Crystal  Space group  Functional  Result
Ga2AlP2Bi  I-4m2  DFT-PBEsol  elastic constant C44 39.14 GPa; Poisson's ratio (Hill average) 0.288; longitudinal speed of sound in a polycrystal 4.623 km/s; transverse speed of sound in a polycrystal 2.525 km/s; elastic Debye temperature 292.4 K
GaIn2PSb2  P3m1  DFT-PBEsol  elastic constant C44 22.88 GPa; Poisson's ratio (Hill average) 0.287; Vickers hardness (empirical estimate) 3.853 GPa; longitudinal speed of sound in a polycrystal 3.978 km/s; transverse speed of sound in a polycrystal 2.174 km/s; elastic Debye temperature 233.8 K
Ti5MoAl2C4  P3m1  SevenNet-l3i5 (machine-learned potential)  elastic constant C44 75.89 GPa; Poisson's ratio (Hill average) 0.273; longitudinal speed of sound in a polycrystal 7.693 km/s; transverse speed of sound in a polycrystal 4.298 km/s; elastic Debye temperature 609.5 K
Nb4Ta3Sc  P4/mmm  PET-OMat-S (machine-learned potential)  elastic constant C44 12.77 GPa; Poisson's ratio (Hill average) 0.440; longitudinal speed of sound in a polycrystal 3.970 km/s; transverse speed of sound in a polycrystal 1.296 km/s; elastic Debye temperature 165.3 K